Calculations on O absorbed interstitially just under the Si-terminated TaSi₂(101̄2) surface (the most weakly bound atom of an adsorbed layer of 9.8 O atoms/nm² (10 per cell), with the others left on the surface, most stable site up to 2.15 Å deep) with rev-vdW-DF2 yield a wavenumber ν̃ of the lowest of three localised oxygen vibrations in a static lattice of 283 cm⁻¹, an intermediate frequency among the three frozen-host vibrational modes of the oxygen atom of 389 cm⁻¹ and a highest of the three O normal-mode frequencies in a rigid host of 764 cm⁻¹.
Calculations on the activated complex for oxygen diffusion into the silicon-terminated (021) face of ZrSi₂ (axes c < a < b, 1.6 O atoms/nm², between its most stable site on the surface and that up to 2.58 Å deep) with rev-vdW-DF2 yield a lower transverse-mode frequency of oxygen in the rigid-lattice approximation of 267 cm⁻¹ and a vibrational wavenumber of O in the frozen host (upper of two modes normal to the path) of 665 cm⁻¹.
Calculations on the activated complex for oxygen diffusion into the aluminum-terminated (100) face of RuAl (the most weakly bound atom of an adsorbed layer of 5.6 O atoms/nm² (4 per cell), with the others left on the surface, between its most stable site on the surface and that up to 2.15 Å deep) with rev-vdW-DF2 (remark: rough, as the saddle is mainly a motion of other atoms; the saddle leads to a state with another adatom moved) yield a lower transverse-mode frequency of oxygen in the rigid-lattice approximation of 562 cm⁻¹ and a vibrational wavenumber of O in the frozen host (upper of two modes normal to the path) of 728 cm⁻¹.